Simulation summary

| compound | system | functional | remark | Zn 1s BE shift (initial state only) vs. mean Zn BE of the defect-free film [eV] | initial-state Zn 1s core-level binding energy shift relative to the same atom in the defect-free structure [eV] |
|---|---|---|---|---|---|
| melt-quenched amorphous InGaZnO4 (quench rate 270 K/ps) | Zn atom (bonded to 4 O; 3.54 Å from the defect) at an O vacancy holding two H (charge 0; as two H on metals; the missing O was bonded to 1 In, 1 Ga and 2 Zn; nearest metals Ga at 1.8 Å, Zn at 2.0 Å, In at 2.2 Å, Zn at 2.3 Å and In at 3.6 Å) | DFT (r2SCAN) | not checked against measurements; a learned potential made the glass; with the core hole its sign may differ | 0.18 | 0.02 |